First-principles data

Crystal & Symmetry & Theory & Remark & Atomic volume [A^3/atom] \\
\hline
ordered Sn$_{0.25}$Si$_{0.25}$Ge$_{0.5}$ & Imm2 & SevenNet-0 (machine-learned potential) & - & 25.6 \\
Ta6CN5 & Amm2 & PBEsol & - & 11.4 \\
Au2 Bi2 In1 Sb1 & Cm & r²SCAN & doubtful: it relaxed to a cell whose proportions differ from the given one's by over 8% & 27.2 \\
Cl3 Li1 Mn1 & R-3 & PBEsol & - & 19.8 \\
CrTeBr & P-1 & rVV10 & - & 26.9 \\
Ga1 Hf2 Si1 Zr2 & C2 & r²SCAN+SOC & - & 19.5 \\
ordered Si$_{0.5}$Ge$_{0.5}$C & Pmn2$_{1}$ & HSE06 & - & 11.5 \\
Ag1 Ni1 Zn4 & C2/m & r²SCAN & - & 13.7 \\
Hg1 O7 V2 Zn1 & C2 & PBEsol & - & 13.2 \\
Ba3 Ca4 Sn4 Sr1 & Pm & PBEsol & - & 35.9 \\
B1 Mn6 Si2 & P-62m & SOGGA & - & 10.3 \\
Cd2 Mg1 S3 & Cmc2$_{1}$ & PET-OMAD-S (machine-learned potential) & - & 24.0 \\